rev-vdW-DF2 gives BF3 adsorbed on a bare TiN(100) slab (non-dissociative adsorption, θ = 0.86 nm⁻²) a shortest B(adsorbate)-N(surface) bond length of 1.54 Å.